First-principles data

Formula  Case  Functional  Remark  Log10 of the uptake rate on TiN(100) over that on SiO2 (150 °C)  Log10 of the uptake rate on TiN(100) over that on SiO2 (250 °C)
uncovered TiN(100) compared with amorphous SiO$_{2}$ having an OH density of 4.1 nm⁻²  initial uptake of bis(cyclopentadienyl)dihydridomolybdenum after the inhibitor (dimethylamino)trimethylsilane (100 Pa; a full layer wherever it stays), precursor supplied at 10 Pa  transition-state theory on optB88-vdW//r2SCAN+rVV10 (no better than guessing on published processes)  r2SCAN+rVV10 missed its lab check on sticking probabilities; first steps on ideal surfaces, not a film's selectivity; one patch of a glass that a learned potential made; the slab has a lower form; this approach missed its lab check on selectivity; uptake on SiO2 is rough; uptake on TiN(100) may be too high  36.8  30.6